Computed values

We ran PBEsol at r²SCAN's lattice on the P-O pair (P(Si)–O(i)) in beta-silicon nitride (charge 0, Cs symmetry, local vibrational mode: the highest of 3, mainly a stretch of P-O) and found that its harmonic wavenumber is 1152 cm-1.
We ran r2SCAN meta-GGA on N on Se's site next to P on Se's site in 2H-WSe2 in P63/mmc (2H polytype, at the measured lattice, charge 0, C1 symmetry, local vibrational mode: the highest of 7) and found that its harmonic wavenumber is 609 cm-1 and its harmonic wavenumber (¹⁵N in place of ¹⁴N at the defect's N) is 589 cm-1.
We ran r²SCAN+rVV10 on a gain peak (mostly the O-H stretch of hydrogen-bonded OH bonded to Si; the higher in wavenumber of 2 such) in the infrared difference spectrum (after less before, reacting groups only, field normal to the surface, 20 cm-1 line width) of the step O-H* + SiMe3(OMe) → O-SiMe2(OMe)* + CH4 on α-cristobalite SiO2(101) surface with 4.9 single silanol groups per nm² (cell area 1.6 nm²) (remark: such values missed their lab check in r2SCAN+rVV10; the product may have lower forms) and found that its harmonic wavenumber is 3559 cm-1.
We ran rev-vdW-DF2 on the band of the antisymmetric C-H stretch of CH2 bonded to C and N (2 modes per cell) at the reacting site before the step O-H* + O-SiH2(NEt2)* → (O)2SiH2* + HNEt2 (earlier: SiH2(NEt2)2 binds at O-H and loses NEt2 as HNEt2) on amorphous InGaZnO4 surface model (OH coverage = 6.9 nm⁻²) (cell area 1.2 nm²) (remark: such values missed their lab check in r2SCAN+rVV10; one small patch, and a learned potential made the glass) and found that its harmonic wavenumber (intensity-weighted mean) is 2954 cm-1.
We ran rev-vdW-DF2 on the band of the bend of SH bonded to Ge (the lower in wavenumber of 2 such; one mode per cell) at the reacting site before the step S-H* + HfCl4 → S-HfCl3* + HCl on Ge(100)-(2×1), with one SH and one H on each dimer, and every SH on the same side of the row (1.3 nm² cell) and found that its harmonic wavenumber is 671 cm-1.
When the band of the Si-H stretch of SiH bonded to three Si (the higher in wavenumber of 2 such; one mode per cell) at the reacting site after the step H2O(g) → OH* + H* (at two bonded surface atoms (bare Si and bare Si)) on otherwise H-covered Si(110) (1.3 nm² cell) is calculated with DFT (PBEsol) (remark: the product may have lower forms), the harmonic wavenumber is 2081 cm-1.
We ran RPBE at r²SCAN's lattice on the Al-F pair (AlY–FO) in bixbyite yttria (charge +1, C1 symmetry, local vibrational mode: the only one, mainly a stretch of O-Al) (remark: its lab check passed, but had no case like this; may lie within the host's longitudinal optical band) and found that its harmonic wavenumber is 641 cm-1.
We ran HSE06 at r²SCAN's lattice on the Al-B pair (AlSi–BSi) in 3C-silicon carbide (3C polytype, charge -1, Cs symmetry, local vibrational mode: the 2nd highest of 2, mainly a stretch of C-B, in a phonon gap) (remark: its lab check passed, but had no case like this) and found that its harmonic wavenumber is 715 cm-1.
When N on the Al site (NAl) in aluminum nitride (AlN) (charge +3, Cs symmetry, local vibrational mode: the highest of 2, mainly a stretch of N-N) is calculated with PBEsol at r²SCAN's lattice, the harmonic wavenumber is 1090 cm-1.
We ran RPBE at r²SCAN's lattice on the B-vacancy pair (BMg–VMg) in magnesium oxide (MgO) (charge -1, Cs symmetry, local vibrational mode: the 2nd highest of 4) (remark: its lab check passed, but had no case like this) and found that its harmonic wavenumber is 1022 cm-1.
We ran rev-vdW-DF2 on the band of the umbrella of CH3 bonded to Si (3 modes per cell) at the reacting site after the step SiMe3(NMe2) → SiMe3* + NMe2* on clean (111) surface of copper (cell area 0.9 nm²) (remark: such values missed their lab check in r2SCAN+rVV10; the product may have lower forms) and found that its harmonic wavenumber (intensity-weighted mean) is 1218 cm-1.
When the Ge-O pair (Ge(Zr)–O(i)) in baddeleyite (zirconium dioxide) (charge +2, at a 3-fold site of O, C1 symmetry, local vibrational mode: the 2nd highest of 2, mainly a stretch of O-O) is calculated with HSE06 at r²SCAN's lattice (remark: its lab check passed, but had no case like this; may lie within the host's longitudinal optical band), the harmonic wavenumber is 932 cm-1.